DFT results

monoclinic K3Bi2(PO4)3 [C2/c, #15] was studied in r²SCAN, where its mean K Bader volume equals 18.3 Å3, its mean Bi Bader volume equals 17.7 Å3, its mean P Bader volume equals 2.9 Å3 and its mean O Bader volume equals 15.5 Å3.
Within r²SCAN, tetragonal TiTaSi2As2 [P4mm, #99] is found to have a first-neighbor distance r(Si–Si) of 2.46 Å, a closest Ti–As contact distance of 2.65 Å, a closest Ta–Si contact distance of 2.68 Å and a closest Ta–As contact distance of 2.69 Å.